DFT results

- Mn₄YCa₃O₁₂ [Pm, no. 6]: DFT-HSE06 computed band gap 0.00 eV
- Y$_4$PS$_3$ [I4/mmm]: DFT-r2SCAN bulk modulus 96 GPa